First-principles data

rVV10 predicts that a Ti atom occupying a Hf lattice site (Ti_Hf) in HfS₃ in No. 11 (1 in every 8 substituted) has a ΔE_sub of 0.9 eV.

DFT-PBEsol predicts that a Sc atom occupying a Sn lattice site (Sc_Sn) (site 2 of 2) in SnSiGe₂ in No. 160 (1 in every 8 substituted) has a ΔE_sub of 0.5 eV.

DFT-HSE06 gives N substituting for O in LuAlB2O6 in R-3 (1 in 24) a ΔE_sub of 5.2 eV.

PET-MAD-S 1.6 (machine-learned potential) gives a Cd atom occupying a Ga lattice site (Cd_Ga) (site 1 of 3) in Sc₂In₃Ga₃N₈ in No. 156 (1 in every 12 substituted) a ΔE_sub of 2.7 eV.

DFT-HSE06 predicts that an Ir atom occupying a Ta lattice site (Ir_Ta) in TaTe₄ in No. 15 (1 in every 6 substituted) (remark: doubtful: it includes the strain energy of another functional's geometry) has a ΔE_sub of 2.4 eV.

PET-OMAD-S+D3(BJ) (machine-learned potential) predicts that an As atom occupying a S lattice site (As_S) (site 2 of 4) in SnW₂MoS₈ in No. 187 (1 in every 24 substituted) has a ΔE_sub of 1.7 eV.

vdW-DF-C09 gives an Al atom occupying an In lattice site (Al_In) (site 3 of 4) in In₄Ga₃As₇ in No. 8 (1 in every 12 substituted) (remark: doubtful: it includes the strain energy of another functional's geometry) a ΔE_sub of -0.6 eV.

DFT-PBEsol predicts that a Fe atom occupying a Mn lattice site (Fe_Mn) in a sheet of Mn₂NiO₈ (1 in every 6 substituted) (remark: doubtful) has a ΔE_sub of 2.2 eV.

OFR2 predicts that a Co atom occupying a Rh lattice site (Co_Rh) in Mg₄IrRhSn₂ in No. 187 (1 in every 4 substituted) (remark: doubtful: it includes the strain energy of another functional's geometry) has a ΔE_sub of 1.4 eV.

DFT-PBEsol predicts that Cu substituting for Au in PdAu in R-3m (1 in 16) (remark: doubtful) has a ΔE_sub of -0.1 eV.

DFT-PBEsol gives a Ta atom occupying a W lattice site (Ta_W) in SrWGaO₅ in No. 15 (1 in every 4 substituted) a ΔE_sub of -3.1 eV.

optB88-vdW predicts that an Y atom occupying an Au lattice site (Y_Au) in delta-AuSn (1 in every 16 substituted) (remark: doubtful: it includes the strain energy of another functional's geometry) has a ΔE_sub of -0.5 eV.

DFT-PBEsol predicts that Sn substituting for In in Mg5ZnIn2 in C2/m (1 in 8) has a ΔE_sub of -0.1 eV.

r2SCAN+D3(BJ) gives a P atom occupying a Se lattice site (P_Se) (site 2 of 4) in TaMo₄S₆Se₄ in No. 8 (1 in every 8 substituted) a ΔE_sub of 1.3 eV.

DFT-PBEsol gives a Ga atom occupying a Zn lattice site (Ga_Zn) (next to 4 Se) in Hg₄Zn₂Se₃Te₃ in No. 156 (1 in every 6 substituted) a ΔE_sub of 0.6 eV.

DFT-r2SCAN predicts that Al substituting for Si in TaNiSi in R-3m (1 in 8) has a ΔE_sub of 0.1 eV.